Relaxed structures from a DFT study of Co on In's site in InAl3P4 (P-43m)

They can include metastable forms and reference structures, such as a clean host or a free molecule. Learned potentials proposed many of the starting structures, and made any amorphous part.

A periodic cell (Al36CoIn11P48, charge -1, atomic moments summing to 2.5 μB), relaxed in r2SCAN:
96
Lattice="5.5794 11.1589 5.5794 5.5794 5.5794 -11.1589 -5.5794 11.1589 -5.5794" pbc="T T T"
P 1.453 15.283 -12.621
Al 2.784 13.953 -11.165
In 0.003 16.75 -11.174
Al 2.792 19.531 -11.167
P 4.126 9.701 -9.705
P 1.457 12.619 -9.698
P -1.45 15.289 -9.712
P 4.126 15.283 -9.705
P 1.463 18.2 -9.698
P 4.129 20.862 -9.707
Al 5.598 8.32 -8.421
Al 2.79 11.149 -8.372
Al -0.008 13.948 -8.365
Al 5.59 13.956 -8.364
Al 2.79 16.734 -8.365
Al 5.59 19.533 -8.365
Al 2.795 22.32 -8.369
Al 5.56 25.153 -8.417
P 7.028 9.685 -7.055
P 4.128 23.791 -7.053
P 4.117 7.042 -7.049
P 1.446 9.709 -7.029
P -1.47 12.62 -7.041
P 4.119 12.621 -7.042
P 1.447 15.289 -7.026
P 7.044 15.285 -7.031
P 4.117 18.204 -7.037
P 7.051 20.848 -7.02
P 1.456 20.867 -7.03
Al 2.792 8.369 -5.586
In -0.015 11.171 -5.576
In 5.599 11.169 -5.594
Al -2.842 13.9 -5.56
Al 2.79 13.952 -5.577
Al 8.42 13.996 -5.559
In -0.014 16.747 -5.56
In 5.59 16.747 -5.582
Al 2.787 19.531 -5.566
Al 8.418 19.48 -5.594
In 5.575 22.321 -5.581
P -4.235 12.502 -4.235
P 9.818 15.394 -4.238
P 1.46 7.039 -4.122
P -1.463 9.705 -4.126
P 4.134 9.71 -4.133
P 1.46 12.621 -4.115
P 7.057 12.629 -4.129
P -1.476 15.265 -4.13
P 4.128 15.287 -4.124
P 1.449 18.209 -4.101
P 7.041 18.197 -4.119
P 4.109 20.874 -4.108
Al 2.786 5.57 -2.788
Al -0.008 8.373 -2.796
Al 5.582 8.373 -2.788
Al -2.838 11.176 -2.836
Al 2.794 11.155 -2.789
Al -0.009 13.952 -2.787
Al 5.591 13.951 -2.791
Al -2.783 16.731 -2.782
Al 2.789 16.741 -2.785
Al 8.417 16.717 -2.84
Al 5.576 19.525 -2.793
Al 0.02 19.577 -2.739
Al 2.738 22.297 -2.742
P 1.455 4.12 -1.454
P -1.463 7.036 -1.463
P 4.116 7.042 -1.46
P 1.452 9.704 -1.454
P -1.474 12.613 -1.474
P 4.122 12.623 -1.461
P 7.05 15.294 -1.47
P -1.461 18.205 -1.462
P 4.105 18.212 -1.451
P 1.452 15.283 -1.45
P 1.342 20.974 -1.34
Co -0.001 0.001 0
In 0 5.578 -0.001
Al 2.792 8.376 0.01
In 0 11.174 0.001
In 5.577 11.167 0.013
Al 8.367 13.947 -0.003
Al 2.793 13.952 0.011
In 5.577 16.742 -0.005
In -0.001 16.759 -0.001
Al 2.741 19.573 -0.018
P 1.461 7.034 1.463
P 4.127 9.704 1.463
P 1.474 12.613 1.475
P 7.041 12.62 1.461
P 4.139 15.268 1.471
P 1.46 18.201 1.461
Al 2.839 11.177 2.839
Al 5.564 13.899 2.839
Al 2.784 16.729 2.784
P 4.234 12.505 4.236

A periodic cell (Al36CoIn11P48, charge +1, atomic moments summing to 1.1 μB), relaxed in r2SCAN:
96
Lattice="5.5794 11.1589 5.5794 5.5794 5.5794 -11.1589 -5.5794 11.1589 -5.5794" pbc="T T T"
Al 0.039 14.007 -13.994
Al 2.798 11.152 -13.937
P 1.463 15.291 -12.604
P 4.112 23.773 -12.622
In -0.013 11.189 -11.162
Al 2.798 13.956 -11.155
In 0.002 16.749 -11.161
Al 2.78 19.525 -11.173
In 5.579 22.331 -11.156
P 4.124 9.7 -9.72
P 1.458 12.624 -9.701
P 7.039 12.627 -9.697
P -1.45 15.292 -9.703
P 4.12 15.305 -9.702
P 1.452 18.204 -9.701
P 7.044 18.215 -9.686
P 4.117 20.867 -9.717
Al 2.818 5.626 -8.419
Al 5.552 8.312 -8.429
Al -0.021 8.395 -8.356
Al 2.789 11.157 -8.374
Al 0.013 13.973 -8.365
Al 5.571 13.962 -8.377
Al 2.781 16.753 -8.359
Al 5.571 19.543 -8.366
Al 2.799 22.34 -8.39
Al -2.824 11.209 -8.327
Al 8.377 16.758 -8.346
P 7.023 9.662 -7.088
P 4.135 23.819 -7.077
P 4.12 7.041 -7.037
P 1.459 9.708 -7.035
P -1.44 12.629 -7.035
P 4.118 12.627 -7.045
P 1.449 15.31 -7.008
P 7.02 15.308 -7.045
P 4.099 18.228 -7.026
P 1.457 20.898 -7.039
P 7.043 20.851 -7.018
P 9.814 18.042 -6.899
Al 2.805 2.817 -5.598
In 0.005 5.597 -5.58
Al 2.798 8.385 -5.577
In 0.016 11.172 -5.573
In 5.606 11.173 -5.618
Al -2.825 13.9 -5.598
Al 2.792 13.964 -5.572
Al 8.409 14.015 -5.624
In 5.561 16.762 -5.587
Al 8.387 19.498 -5.579
Al 2.762 19.557 -5.564
Al -2.815 8.419 -5.539
In -0.022 16.762 -5.544
P -4.238 12.414 -4.257
P 9.869 15.454 -4.282
P 7.075 12.662 -4.156
P 1.473 7.037 -4.117
P -1.425 9.705 -4.115
P 4.152 9.725 -4.137
P 1.47 12.626 -4.115
P -1.489 15.25 -4.128
P 4.114 15.313 -4.117
P 1.43 18.247 -4.069
P 7.014 18.22 -4.123
P 4.084 20.895 -4.097
Al 0.013 2.757 -2.75
Al 2.8 5.578 -2.781
Al 0.024 8.374 -2.777
Al 5.588 8.386 -2.787
Al -2.793 11.138 -2.808
Al 2.809 11.168 -2.792
Al -0.002 13.949 -2.789
Al 5.587 13.969 -2.812
Al 2.774 16.76 -2.769
Al -0.037 19.598 -2.726
P -1.451 7.045 -1.458
P 4.125 7.053 -1.45
P -1.472 12.619 -1.476
P 4.137 12.639 -1.464
P 7.057 15.307 -1.493
P 1.454 4.122 -1.445
P 1.472 9.721 -1.448
P 1.452 15.287 -1.448
P 4.093 18.233 -1.434
P 1.324 21.032 -1.264
Co -0.01 0.043 -0.016
In 0.003 5.593 0.001
Al 2.794 8.384 0.01
In 0.001 11.178 0
In 5.578 11.181 0.004
Al 2.797 13.956 0.006
P 7.04 12.64 1.449
P 4.122 9.735 1.465
P 4.145 15.262 1.48
P 1.468 18.191 1.466
Al 2.779 5.568 2.777

A periodic cell (Al18CoIn5P24, charge +2), relaxed in HSE06:
48
Lattice="-5.5794 -5.5794 5.5794 -5.5794 5.5794 5.5794 -5.5794 0 -11.1589" pbc="T T T"
P -7.084 1.494 -6.993
Al -8.396 -2.816 -5.668
In -5.615 -0.009 -5.543
Al -8.415 2.835 -5.507
P -9.903 -4.31 -4.324
P -7.098 -1.521 -4.145
P -9.707 1.425 -4.128
Al -11.244 -2.823 -2.817
Al -2.779 -0.07 -2.764
Al -8.37 -0.036 -2.789
Al -11.089 2.836 -2.842
Al -5.573 2.753 -2.783
P -7.085 -4.159 -1.511
P -9.708 -1.538 -1.514
P -4.178 -1.457 -1.462
P -7.039 1.424 -1.452
P -12.591 1.5 -1.523
P -9.722 4.141 -1.436
In -11.141 -0.016 -0.071
Al -8.378 -2.837 -0.009
In -5.606 -0.014 0.048
Co -0.016 0.004 0
Al -8.378 2.764 -0.011
P -1.299 -1.265 1.266
P -12.576 -1.452 1.44
P -9.713 1.426 1.435
P -7.039 4.141 1.418
P -9.675 -4.159 1.49
P -7.043 -1.533 1.489
P -4.167 1.504 1.51
Al -13.978 -0.072 2.746
Al -5.518 -2.821 2.798
Al -8.386 -0.04 2.768
Al -2.771 0.077 2.766
Al -11.187 2.752 2.761
Al -5.671 2.84 2.824
P -9.661 -1.524 4.125
P -4.099 -1.433 4.076
P -7.056 1.428 4.107
P -6.855 -4.312 4.311
In -11.143 -0.014 5.52
Al -8.346 2.831 5.492
In -5.592 -0.006 5.568
Al -8.359 -2.817 5.651
P -9.683 1.49 6.979
P -7.081 -1.43 7.068
Al -8.408 0.079 8.374
P -9.893 -1.254 9.886

A periodic cell (Al18CoIn5P24, charge +2), relaxed in HSE06:
48
Lattice="-5.5794 -5.5794 5.5794 -5.5794 5.5794 5.5794 -5.5794 0 -11.1589" pbc="T T T"
P -7.069 1.476 -7.006
Al -8.385 -2.802 -5.649
In -5.603 -0.014 -5.563
Al -8.391 2.816 -5.52
P -9.815 -4.255 -4.253
P -7.078 -1.497 -4.147
P -9.707 1.435 -4.128
Al -11.225 -2.816 -2.814
Al -2.801 -0.058 -2.789
Al -8.371 -0.031 -2.792
Al -11.103 2.828 -2.828
Al -5.573 2.757 -2.785
P -7.067 -4.151 -1.485
P -9.709 -1.517 -1.502
P -4.173 -1.459 -1.469
P -7.037 1.429 -1.455
P -12.595 1.491 -1.504
P -15.372 -1.331 -1.36
P -9.711 4.132 -1.442
In -11.152 -0.021 -0.058
Al -8.378 -2.823 -0.009
In -5.603 -0.019 0.033
Al -8.379 2.761 -0.011
P -12.583 -1.453 1.447
P -1.395 -1.335 1.351
P -9.717 1.429 1.439
P -7.048 4.137 1.42
P -9.692 -4.15 1.466
P -7.043 -1.514 1.481
P -4.167 1.493 1.492
Al -5.538 -2.817 2.795
Al -13.956 -0.059 2.77
Al -8.385 -0.034 2.773
Al -2.8 0.063 2.785
Al -11.189 2.757 2.764
Al -5.662 2.829 2.81
P -9.677 -1.505 4.124
P -4.118 -1.443 4.093
P -7.055 1.434 4.114
P -6.949 -4.254 4.238
In -11.148 -0.017 5.538
Al -8.367 2.816 5.507
Al -8.37 -2.802 5.636
In -5.587 0.001 5.569
Co -5.594 5.569 5.574
P -7.06 -1.433 7.049
P -9.695 1.475 6.993
Al -8.38 0.065 8.357

A periodic cell (Al18CoIn5P24, net moment 2 μB), relaxed in HSE06:
48
Lattice="-5.5794 -5.5794 5.5794 -5.5794 5.5794 5.5794 -5.5794 0 -11.1589" pbc="T T T"
P -7.077 1.484 -7.015
Al -8.404 -2.857 -5.598
In -5.616 -0.002 -5.58
Al -8.399 2.87 -5.577
P -9.78 -4.272 -4.188
P -7.074 -1.489 -4.142
P -9.705 1.478 -4.142
Al -11.17 -2.853 -2.824
Al -5.597 -2.8 -2.797
Al -13.935 0.01 -2.801
Al -8.378 0 -2.805
Al -2.791 -0.007 -2.79
Al -11.132 2.868 -2.831
P -7.037 -4.134 -1.451
P -9.708 -1.488 -1.495
P -4.155 -1.444 -1.471
P -7.026 1.441 -1.462
P -12.585 1.488 -1.505
P -9.694 4.141 -1.435
Al -8.374 -2.795 0
Co -16.728 0.003 -0.006
In -11.143 0.003 -0.037
In -5.587 -0.004 0.033
Al -8.36 2.779 -0.004
P -1.393 -1.29 1.384
P -7.036 4.144 1.433
P -9.706 -4.141 1.451
P -7.027 -1.497 1.49
P -12.588 -1.438 1.457
P -9.7 1.448 1.454
P -4.151 1.486 1.493
Al -5.563 -2.857 2.826
Al -11.142 -2.791 2.788
Al -13.945 -0.004 2.787
Al -8.358 -0.003 2.796
Al -2.803 0.022 2.795
Al -5.59 2.866 2.822
P -9.661 -1.487 4.136
P -4.124 -1.468 4.125
P -7.03 1.479 4.128
P -6.97 -4.276 4.2
Al -8.333 -2.852 5.593
In -11.122 0.001 5.568
In -5.581 0.004 5.576
Al -8.34 2.868 5.557
P -7.029 -1.468 7.03
P -9.658 1.483 7.011
P -9.766 -1.301 9.763

A periodic cell (Al18CoIn5P24, charge -1, net moment 3 μB), relaxed in HSE06 with forces of up to 0.15 eV/Å left:
48
Lattice="-5.5794 -5.5794 5.5794 -5.5794 5.5794 5.5794 -5.5794 0 -11.1589" pbc="T T T"
Al -8.329 -0.017 -8.405
P -7.049 1.473 -7.041
Al -8.41 -2.825 -5.573
In -5.592 0.003 -5.591
Al -8.407 2.83 -5.606
P -9.797 -4.216 -4.224
P -7.047 -1.465 -4.132
P -9.704 1.463 -4.129
Al -11.146 -2.828 -2.836
Al -5.583 -2.788 -2.791
Al -8.374 0.001 -2.797
Al -11.181 2.831 -2.832
Al -2.749 0.025 -2.75
P -7.042 -4.132 -1.466
P -9.705 -1.47 -1.471
P -4.118 -1.455 -1.46
P -7.028 1.447 -1.453
P -12.62 1.474 -1.478
P -9.702 4.129 -1.464
Al -8.369 -2.793 -0.001
In -11.171 0.001 -0.028
In -5.558 0.002 0.02
Al -8.366 2.798 -0.004
P -1.358 -1.356 1.356
P -9.704 1.45 1.446
P -9.697 -4.136 1.461
P -12.617 -1.453 1.451
P -7.027 -1.468 1.463
P -4.113 1.476 1.475
P -7.034 4.13 1.46
Al -13.986 0.024 2.744
Al -11.154 -2.786 2.784
Al -5.588 -2.827 2.829
Al -8.362 -0.001 2.789
Al -5.556 2.831 2.826
P -9.688 -1.466 4.127
P -4.111 -1.452 4.11
P -7.034 1.464 4.122
P -6.936 -4.216 4.219
Co -5.577 -5.575 5.577
Al -8.324 -2.826 5.566
In -11.146 0.002 5.58
In -5.58 -0.007 5.575
Al -8.33 2.829 5.601
P -7.046 -1.453 7.045
P -9.69 1.47 7.033
Al -8.406 -0.015 8.399
P -9.798 -1.355 9.796

A periodic cell (Al18CoIn5P24, charge -2, net moment 2 μB), relaxed in HSE06:
48
Lattice="-5.5794 -5.5794 5.5794 -5.5794 5.5794 5.5794 -5.5794 0 -11.1589" pbc="T T T"
P -7.042 1.463 -7.041
In -5.588 0.006 -5.59
Al -8.409 2.836 -5.63
Al -8.439 -2.851 -5.55
P -9.835 -4.239 -4.253
P -7.05 -1.462 -4.137
P -9.706 1.474 -4.129
Al -11.133 -2.85 -2.861
Al -5.584 -2.773 -2.784
Al -8.375 0.009 -2.799
Al -11.208 2.841 -2.835
Al -2.723 0.06 -2.726
P -7.047 -4.125 -1.466
P -9.713 -1.463 -1.475
P -4.108 -1.449 -1.459
P -12.621 1.468 -1.468
P -7.026 1.459 -1.453
P -9.703 4.134 -1.471
Al -8.37 -2.775 -0.001
In -11.174 0.002 -0.022
In -5.558 0 0.015
Al -8.366 2.814 -0.004
P -1.376 -1.348 1.376
P -9.707 1.462 1.448
P -9.693 -4.127 1.461
P -7.023 -1.462 1.469
P -12.628 -1.446 1.451
P -4.114 1.467 1.463
P -7.033 4.135 1.466
Al -14.014 0.059 2.721
Al -11.153 -2.771 2.778
Al -8.362 0.009 2.794
Al -2.751 -0.033 2.752
Al -5.532 2.836 2.827
Al -5.605 -2.85 2.856
P -9.686 -1.462 4.133
P -4.119 -1.454 4.12
P -7.034 1.475 4.125
P -6.903 -4.239 4.25
Al -8.297 -2.851 5.546
In -11.15 0.006 5.581
In -5.578 -0.006 5.575
Al -8.325 2.841 5.629
Co -5.568 5.486 5.565
P -7.037 -1.453 7.033
P -9.696 1.464 7.034
Al -8.403 -0.029 8.398
P -9.769 -1.361 9.766

A periodic cell (Al18CoIn5P24, charge -4), relaxed in HSE06:
48
Lattice="-5.5794 -5.5794 5.5794 -5.5794 5.5794 5.5794 -5.5794 0 -11.1589" pbc="T T T"
P -9.669 -1.461 -7.066
P -7.051 1.469 -7.076
Al -8.454 2.874 -5.687
In -5.588 0.03 -5.611
Al -8.482 -2.885 -5.537
P -9.901 -4.312 -4.321
P -12.391 4.329 -4.335
P -7.047 -1.451 -4.147
P -9.704 1.49 -4.142
Al -11.11 -2.88 -2.906
Al -11.25 2.871 -2.886
Al -5.575 -2.747 -2.781
Al -8.377 0.026 -2.816
Al -2.668 0.083 -2.7
P -7.04 -4.111 -1.47
P -9.709 -1.451 -1.482
P -4.076 -1.442 -1.457
P -12.647 1.471 -1.48
P -7.019 1.473 -1.457
P -9.71 4.134 -1.491
Al -8.359 -2.751 -0.004
In -11.191 0.013 -0.037
In -5.529 0.013 0.018
Al -8.362 2.837 -0.01
P -12.644 -1.441 1.437
P -9.703 1.474 1.441
P -9.684 -4.112 1.457
P -7.006 -1.45 1.47
P -4.072 1.473 1.462
P -7.014 4.131 1.473
Al -2.678 -0.079 2.677
Al -14.05 0.083 2.68
Al -11.15 -2.747 2.762
Al -8.345 0.026 2.798
Al -5.606 -2.884 2.89
Al -5.473 2.867 2.867
P -9.677 -1.452 4.127
P -7.022 1.493 4.126
P -6.82 -4.311 4.305
Al -8.239 -2.879 5.518
Co -5.566 -5.566 5.565
In -11.135 0.027 5.592
In -5.571 -0.031 5.568
Al -8.267 2.879 5.672
P -7.048 -1.459 7.048
P -9.671 1.469 7.053
Al -8.463 -0.075 8.461
P -9.901 -1.258 9.89

A periodic cell (Al18CoIn5P24, charge -4), relaxed in HSE06:
48
Lattice="-5.5794 -5.5794 5.5794 -5.5794 5.5794 5.5794 -5.5794 0 -11.1589" pbc="T T T"
P -6.888 -1.314 -9.828
Al -8.3 -0.03 -8.434
P -9.676 -1.445 -7.061
P -7.034 1.468 -7.051
In -11.141 -0.008 -5.589
In -5.58 0 -5.604
Al -8.393 2.833 -5.633
Al -8.434 -2.845 -5.549
P -9.828 -4.251 -4.256
P -7.04 -1.465 -4.14
P -12.616 -1.436 -4.116
P -9.695 1.477 -4.137
Al -11.119 -2.847 -2.865
Al -11.194 2.85 -2.851
Al -5.571 -2.776 -2.786
Al -8.364 0.011 -2.806
Al -2.741 0.05 -2.751
Al -13.983 -0.025 -2.739
P -7.041 -4.125 -1.47
P -9.698 -1.466 -1.485
P -4.097 -1.449 -1.452
P -12.616 1.488 -1.473
P -7.021 1.462 -1.455
P -9.688 4.127 -1.473
P -15.357 -1.351 -1.347
Al -8.36 -2.776 -0.006
In -11.165 0.002 -0.039
In -5.55 0.013 0.007
Al -8.357 2.809 0.002
P -9.694 -4.128 1.447
P -12.613 -1.444 1.443
P -9.705 1.454 1.443
P -7.017 -1.447 1.463
P -4.108 1.479 1.464
P -7.014 4.14 1.464
Al -14 0.053 2.721
Al -11.148 -2.774 2.774
Al -5.6 -2.822 2.839
Al -8.352 0.019 2.799
Al -5.518 2.844 2.841
P -9.691 -1.45 4.13
P -7.017 1.481 4.135
P -6.969 -4.175 4.203
Co -5.604 -5.545 5.478
Al -8.318 -2.812 5.556
In -11.139 0.03 5.585
Al -8.3 2.854 5.638
P -9.68 1.482 7.05

A periodic cell (Al18CoIn5P24, charge -3, net moment 1 μB), relaxed in HSE06:
48
Lattice="-5.5794 -5.5794 5.5794 -5.5794 5.5794 5.5794 -5.5794 0 -11.1589" pbc="T T T"
P -7.043 1.467 -7.047
Al -8.416 -2.818 -5.57
In -11.147 0.006 -5.582
In -5.578 0.001 -5.592
Al -8.426 2.849 -5.647
Co -11.097 -5.514 -5.514
P -9.752 -4.172 -4.183
P -7.039 -1.451 -4.138
P -9.696 1.477 -4.13
Al -11.214 2.844 -2.858
Al -11.142 -2.818 -2.844
Al -5.575 -2.754 -2.779
Al -8.368 -0.005 -2.798
Al -13.997 -0.037 -2.735
Al -2.729 0.054 -2.745
P -7.026 -4.13 -1.456
P -9.707 -1.454 -1.467
P -4.098 -1.447 -1.456
P -12.619 1.472 -1.473
P -7.026 1.462 -1.456
P -9.708 4.13 -1.477
Al -8.354 -2.761 -0.001
In -11.171 -0.007 -0.017
In -5.559 0.005 0.008
Al -8.367 2.822 -0.004
P -9.687 -4.121 1.45
P -12.628 -1.449 1.447
P -9.711 1.466 1.447
P -7.016 -1.458 1.47
P -4.112 1.467 1.466
P -7.03 4.13 1.459
Al -13.981 0.027 2.75
Al -2.729 -0.033 2.728
Al -5.603 -2.866 2.848
Al -11.149 -2.764 2.774
Al -8.368 0.009 2.783
Al -5.529 2.83 2.838
P -9.686 -1.464 4.125
P -4.114 -1.453 4.102
P -7.031 1.465 4.121
P -6.913 -4.249 4.237
P -4.255 4.245 4.231
Al -8.302 -2.862 5.542
In -11.138 0.006 5.589
Al -8.311 2.823 5.626
P -6.922 4.239 6.9
P -7.043 -1.452 7.03
P -9.68 1.463 7.044

A periodic cell (Al18CoIn5P24, net moment 4 μB), relaxed in HSE06:
48
Lattice="-5.5794 -5.5794 5.5794 -5.5794 5.5794 5.5794 -5.5794 0 -11.1589" pbc="T T T"
P -7.047 1.477 -7.023
Al -8.399 -2.821 -5.6
In -5.592 -0.001 -5.574
Al -8.396 2.831 -5.578
P -9.777 -4.238 -4.219
P -7.058 -1.48 -4.14
P -12.619 -1.448 -4.118
P -9.701 1.46 -4.13
Al -11.168 -2.832 -2.833
Al -8.371 -0.008 -2.796
Al -2.776 -0.003 -2.772
Al -11.151 2.839 -2.837
Al -5.575 2.788 -2.787
P -7.038 -4.13 -1.471
P -9.707 -1.488 -1.484
P -4.133 -1.452 -1.452
P -7.036 1.447 -1.451
P -12.601 1.485 -1.488
P -9.707 4.135 -1.459
P -15.352 -1.327 -1.368
Al -8.367 -2.799 -0.003
In -11.154 -0.001 -0.035
In -5.58 -0.001 0.026
Al -8.368 2.798 -0.002
P -12.601 -1.45 1.446
P -1.387 -1.329 1.365
P -9.7 1.447 1.445
P -9.697 -4.129 1.464
P -7.027 -1.487 1.478
P -4.137 1.485 1.482
P -7.027 4.137 1.451
Al -5.569 -2.832 2.827
Al -13.959 -0.003 2.765
Al -8.364 -0.008 2.789
Al -2.777 0.021 2.777
Al -11.161 2.789 2.78
Al -5.584 2.841 2.83
P -9.677 -1.481 4.131
P -4.116 -1.449 4.11
P -7.033 1.46 4.123
P -6.961 -4.238 4.215
Co -5.579 -5.577 5.578
Al -8.337 -2.822 5.594
In -11.14 -0.001 5.565
In -5.577 0.002 5.576
Al -8.338 2.828 5.571
P -9.688 1.476 7.019
Al -8.38 0.019 8.375

A periodic cell (Al18CoIn5P24, charge +1, net moment 3 μB), relaxed in HSE06:
48
Lattice="-5.5794 -5.5794 5.5794 -5.5794 5.5794 5.5794 -5.5794 0 -11.1589" pbc="T T T"
P -7.077 1.486 -7.006
Al -8.386 -2.841 -5.625
In -5.615 -0.011 -5.574
Al -8.383 2.869 -5.551
P -9.779 -4.292 -4.204
P -12.605 -1.468 -4.13
P -7.079 -1.496 -4.141
P -9.703 1.481 -4.145
Al -11.188 -2.848 -2.816
Al -8.383 -0.007 -2.806
Al -2.813 -0.022 -2.798
Al -5.569 2.774 -2.775
Al -11.103 2.873 -2.834
P -7.027 -4.137 -1.462
P -9.701 -1.504 -1.496
P -4.166 -1.446 -1.472
P -7.04 1.428 -1.452
P -12.579 1.498 -1.522
P -15.334 -1.266 -1.38
P -9.69 4.149 -1.439
Al -8.372 -2.819 -0.002
In -11.136 0.002 -0.046
In -5.592 -0.007 0.041
Al -8.361 2.779 -0.002
P -1.4 -1.254 1.368
P -9.687 1.433 1.45
P -7.038 4.154 1.438
P -9.716 -4.142 1.457
P -7.035 -1.509 1.491
P -12.572 -1.437 1.46
P -4.16 1.495 1.509
Al -5.547 -2.85 2.817
Al -13.925 -0.019 2.792
Al -8.352 -0.009 2.801
Al -2.816 0.045 2.813
Al -11.17 2.768 2.766
Al -5.616 2.873 2.824
P -9.659 -1.493 4.136
P -4.13 -1.466 4.125
P -7.03 1.484 4.133
P -6.98 -4.297 4.219
Al -8.352 2.866 5.533
Al -8.353 -2.838 5.617
In -11.123 -0.004 5.561
In -5.581 0.011 5.577
P -9.659 1.486 7.007
Al -8.339 0.032 8.339
Co -11.147 0.008 11.146

A periodic cell (Al18CoIn5P24, charge +1, net moment 5 μB), relaxed in HSE06:
48
Lattice="-5.5794 -5.5794 5.5794 -5.5794 5.5794 5.5794 -5.5794 0 -11.1589" pbc="T T T"
Al -8.353 0.043 -8.375
P -7.044 1.476 -7.012
Al -8.379 -2.797 -5.622
In -5.585 -0.004 -5.563
Al -8.388 2.818 -5.55
P -9.791 -4.205 -4.216
P -7.057 -1.48 -4.135
P -12.624 -1.432 -4.113
P -9.698 1.453 -4.123
Al -11.195 -2.8 -2.805
Al -8.367 -0.014 -2.79
Al -2.78 -0.025 -2.775
Al -11.125 2.82 -2.816
Al -5.574 2.778 -2.781
P -7.044 -4.135 -1.479
P -9.703 -1.489 -1.479
P -4.139 -1.454 -1.455
P -7.037 1.443 -1.45
P -12.603 1.478 -1.486
P -9.704 4.136 -1.454
P -15.372 -1.346 -1.364
Al -8.367 -2.809 -0.004
In -11.149 -0.004 -0.032
In -5.585 -0.003 0.023
Al -8.367 2.789 -0.002
P -12.596 -1.452 1.448
P -1.373 -1.353 1.365
P -9.699 1.443 1.444
P -7.029 4.139 1.446
P -9.689 -4.133 1.472
P -7.032 -1.488 1.471
P -4.136 1.479 1.48
Al -5.543 -2.8 2.798
Al -13.955 -0.025 2.768
Al -8.367 -0.013 2.783
Al -11.163 2.778 2.774
Al -5.612 2.821 2.809
P -9.675 -1.484 4.125
P -4.109 -1.438 4.106
P -7.036 1.453 4.118
P -6.946 -4.205 4.211
Al -8.348 2.816 5.543
Co -5.582 -5.573 5.579
Al -8.354 -2.797 5.618
In -11.143 -0.006 5.552
In -5.576 0.011 5.575
P -9.693 1.475 7.009
Al -8.383 0.042 8.369

A periodic cell (Al18CoIn5P24, charge +1, net moment 1 μB), relaxed in HSE06:
48
Lattice="-5.5794 -5.5794 5.5794 -5.5794 5.5794 5.5794 -5.5794 0 -11.1589" pbc="T T T"
P -7.052 1.466 -7.012
Al -8.376 -2.812 -5.639
In -5.585 -0.009 -5.565
Al -8.378 2.843 -5.576
P -9.779 -4.237 -4.238
P -7.071 -1.484 -4.142
P -9.702 1.48 -4.145
Al -11.206 -2.835 -2.829
Al -8.382 -0.002 -2.806
Al -2.793 -0.044 -2.763
Al -5.57 2.778 -2.772
Al -11.128 2.867 -2.848
P -7.055 -4.134 -1.485
P -9.706 -1.505 -1.502
P -4.167 -1.462 -1.455
P -12.59 1.495 -1.521
P -15.325 -1.29 -1.354
P -7.034 1.429 -1.447
P -9.695 4.136 -1.447
In -11.149 0.003 -0.054
Al -8.373 -2.811 -0.003
In -5.582 -0.003 0.046
Al -8.359 2.783 0
P -12.573 -1.455 1.442
P -1.408 -1.282 1.353
P -9.695 1.434 1.44
P -7.028 4.148 1.448
P -9.688 -4.137 1.48
P -7.033 -1.507 1.495
P -4.151 1.493 1.507
Al -5.538 -2.836 2.83
Al -13.944 -0.048 2.761
Al -8.353 0 2.8
Al -2.793 0.034 2.791
Al -11.17 2.771 2.762
Al -5.591 2.87 2.842
P -9.666 -1.48 4.132
P -4.118 -1.442 4.114
P -7.028 1.482 4.135
P -6.974 -4.239 4.254
Al -8.365 -2.809 5.628
In -11.144 -0.001 5.552
In -5.579 0.01 5.577
Al -8.357 2.842 5.558
Co -5.57 5.541 5.562
P -7.038 -1.443 7.035
P -9.683 1.47 7.016
Al -8.363 0.019 8.362

A periodic cell (Al18CoIn5P24, charge +2), relaxed in DD-RSH-CAM with forces of up to 0.11 eV/Å left:
48
Lattice="-5.5794 -5.5794 5.5794 -5.5794 5.5794 5.5794 -5.5794 0 -11.1589" pbc="T T T"
Co -5.607 0.022 -11.125
P -7.09 1.495 -7.009
Al -8.385 -2.799 -5.667
In -5.621 -0.004 -5.567
Al -8.422 2.856 -5.533
P -9.809 -4.29 -4.27
P -7.084 -1.507 -4.144
P -9.709 1.446 -4.137
Al -11.226 -2.828 -2.822
Al -2.799 -0.081 -2.795
Al -8.374 -0.022 -2.8
Al -11.098 2.836 -2.837
Al -5.574 2.754 -2.78
P -7.064 -4.156 -1.487
P -9.705 -1.523 -1.512
P -4.169 -1.46 -1.464
P -7.041 1.424 -1.459
P -12.602 1.485 -1.514
P -9.716 4.138 -1.443
In -11.147 -0.028 -0.057
Al -8.371 -2.826 -0.01
In -5.599 -0.006 0.044
Al -8.376 2.761 -0.021
P -1.381 -1.315 1.338
P -9.704 1.438 1.444
P -7.038 4.129 1.424
P -9.687 -4.149 1.476
P -12.585 -1.463 1.452
P -7.039 -1.519 1.478
P -4.16 1.503 1.504
Al -5.547 -2.837 2.787
Al -13.947 -0.053 2.77
Al -8.375 -0.044 2.775
Al -2.802 0.058 2.779
Al -11.187 2.755 2.77
Al -5.638 2.847 2.825
P -9.66 -1.525 4.122
P -4.127 -1.45 4.086
P -7.053 1.451 4.107
P -6.91 -4.298 4.227
In -11.132 -0.025 5.534
Al -8.361 2.82 5.52
Al -8.344 -2.842 5.621
In -5.599 -0.001 5.575
P -9.686 1.476 6.986
P -7.072 -1.449 7.054
Al -8.407 0.05 8.358
P -9.865 -1.235 9.865
